Simulation summary

Task: estimate the r²SCAN result for Si (Fd-3m) (in biaxial tension in (111), equal strains in the plane, free along its normal).
Answer: interatomic distance of the Si-Si neighbours stretched most by the load at 0% biaxial strain 2.356 Å, interatomic distance of the Si-Si neighbours stretched most by the load at 0.8% biaxial strain 2.369 Å, interatomic distance of the Si-Si neighbours stretched most by the load at 2% biaxial strain 2.389 Å, interatomic distance of the Si-Si neighbours stretched most by the load at 4% biaxial strain 2.424 Å, interatomic distance of the Si-Si neighbours stretched most by the load at 6% biaxial strain 2.461 Å and interatomic distance of the Si-Si neighbours stretched most by the load at 8% biaxial strain 2.499 Å

Task: estimate the r²SCAN result for cobalt disilicide (CoSi₂) (Fm3̄m) (fluorite-type structure, in shear on (001) along [100], other stresses relaxed) (remark: past the first instability in r2SCAN).
Answer: length of the most stretched Si–Si bond at 28% shear strain 3.294 Å, length of the most stretched Si–Si bond at 29.1% shear strain 3.308 Å, length of the most stretched Si–Si bond at 30.3% shear strain 3.325 Å and length of the most stretched Si–Si bond at 31.5% shear strain 3.344 Å